Simulation summary

Task: estimate the r2SCAN on HSE06 geometries result for a Ru$_\text{i}$ center in Si (charge -1, spin 1/2, about D2d symmetry, nucleus: Si with 4 Si at 2.36 Å, 6.09 Å from the atom with the most spin, mean of 8 alike) (remark: the isotropic part lacks core polarization).
Answer: isotropic ²⁹Si hyperfine coupling a 4.25 MHz and axial ²⁹Si hyperfine coupling b (A∥ = a + 2b) -0.38 MHz

Task: estimate the r2SCAN+rVV10//rev-vdW-DF2 result for bond cleavage in MoO(OH)* yielding Mo(OH)* and O* on the Mo/N-terminated (001) facet of β-phase Mo$_{2}$N (remark: this method puts whole depositions too far uphill).
Answer: reaction energy (each species adsorbed separately) 1.56 eV

Task: estimate the r2SCAN+rVV10 result for a surface Ru atom (bonded to 6 Al and 4 Ru, and to Cl of the adsorbate; 0.1 Å above the adsorbate-free surface's top heavy atom; one of 4 alike) beside reacted Cl2 (split into 2 × Cl (on Al and Ru)) on pristine RuAl (110) facet (coverage 1.00 per nm²) (remark: other products may be lower).
Answer: shortest bond length Ru-Al 2.52 Å, longest bond length Ru-Al 2.72 Å, shortest bond length Ru-Ru 2.94 Å, longest bond length Ru-Ru 3.04 Å and bond length Ru-Cl (to the adsorbate) 2.46 Å

Q: What does r2SCAN+rVV10 give for a single F adatom on a WSe$_{2}$ monolayer (remark: this method missed its lab check on barriers; may depend on the cell and k-mesh)?
A: The hopping diffusion barrier in the easiest direction is 0.233 eV.

Task: estimate the r2SCAN ΔSCF on r2SCAN+rVV10 geometries result for an F atom (bonded to Hf of the surface) of reacted XeF2 (split into Xe (on Hf) and 2 × F (on Hf)) on surface-hydroxylated m-HfO$_{2}$($\bar{1}$11) (2.3 OH_t and 2.3 OH_br per nm²) (coverage 0.76 per nm²) (remark: its lab check passed, but had no case like this; other products may be lower).
Answer: core-level F 1s binding energy (from the vacuum level of the adsorbate-free surface, calibrated to one measured line) 688.70 eV

Q: What does PBEsol give for Si-doped polar orthorhombic (Pca2_1) Hf$_{0.5}$Zr$_{0.5}$O$_{2}$ with Si on 3.12% of the cation sites and uncompensated vacancies on 3.12% of the O sites (stress-free, one quasi-random Zr16Hf15SiO62 cell, single domain, axis 1 the long one and 3 along the polarization as counted from fluorite) (remark: not checked against measurements)?
A: The elastic constant C11 is 342 GPa, the elastic constant C22 is 342 GPa, the elastic constant C33 is 352 GPa, the elastic constant C23 is 114 GPa, the elastic constant C13 is 102 GPa and the elastic constant C12 is 123 GPa.

Task: estimate the r2SCAN+rVV10 result for a wurtzite-phase Al$_{0.67}$Sc$_{0.33}$N(0001) layer between two molybdenum (110) contacts held at the same potential (10 cation planes thick, ordered alloy with zigzag chains of the rarer cation, bcc Mo strained to fit the film, abrupt single-domain model, planes counted from the interface that the polarization points away from) (remark: not checked against measurements).
Answer: out-of-plane polar cation-anion offset in cation plane 1 0.54 Å, out-of-plane polar cation-anion offset in cation plane 2 0.51 Å, out-of-plane polar cation-anion offset in cation plane 3 0.51 Å, out-of-plane polar cation-anion offset in cation plane 4 0.52 Å, out-of-plane polar cation-anion offset in cation plane 5 0.51 Å and out-of-plane polar cation-anion offset in cation plane 6 0.51 Å

Q: What does rev-vdW-DF2 give for loss of one I atom from adsorbed SiI$_{3}$ to the surface, forming SiI$_{2}$* and I*, on Si-terminated TiSi$_{2}$ (C54) (111)?
A: The Si-I distance in the transition state (breaking bond) is 3.22 Å, the magnitude of the transition state's imaginary frequency (rigid slab) is 31 cm-1, the net Bader charge on the adsorbate in the transition state is -0.57 e and the zero-point correction to the forward barrier is -0.01 eV.

Task: estimate the r²SCAN result for Ge on Al's site next to interstitial H in alpha-Al2O3 [R-3c] (charge -2).
Answer: Bader charge of Al (one atom 3.7 Å from the defect's centre) 2.53 e and Bader charge of O (one atom 4.2 Å from the defect's centre) -1.68 e

Q: What does PBEsol give for Ge-alloyed polar Pca2₁ Hf$_{0.5}$Zr$_{0.5}$O$_{2}$ with Ge on 6.25% of cation sites ((111) film at +2% biaxial strain, one quasi-random Hf15Zr15Ge2O64 cell, uniform polarization reversal with oxygen crossing the cation planes, through Pbcm) (remark: not checked against measurements)?
A: The switching barrier is 191.3 meV per formula unit, the energy of the reversed state relative to the start, with the dopants left in place is 7.6 meV per formula unit and the spontaneous polarization (half the charge switched along c) is 81.7 μC/cm².

Q: What does LAK on r2SCAN geometries give for a Ga atom (bonded to 5 O; to 4 O without the defect; 2.44 Å from the defect) at an O vacancy holding two H (charge +2; as one H on metal and a hydroxyl; the missing O was bonded to 2 In and 2 Zn; nearest metals Zn at 1.7 Å, Zn at 1.9 Å, In at 2.9 Å, In at 3.4 Å and Ga at 3.5 Å) in amorphous InGaZnO4 (cooled at 270 K/ps) (remark: such values missed their lab check; a learned potential made the glass; includes a lasting rearrangement of the glass)?
A: The quadrupole coupling C_Q of ⁷¹Ga is 14.1 MHz.

Task: estimate the r2SCAN on HSE06 geometries result for a Zr$_\text{i}$ center in monoclinic ZrO$_{2}$ [P2$_{1}$/c] (charge +1, spin 1/2, about C1 symmetry, nucleus: Zr with 7 O at 2.13 to 2.29 Å and 1 Zr at 2.76 Å, 2.76 Å from the atom with the most spin) (remark: not checked against measurements).
Answer: quadrupole coupling eQVzz/h of ⁹¹Zr 24.7 MHz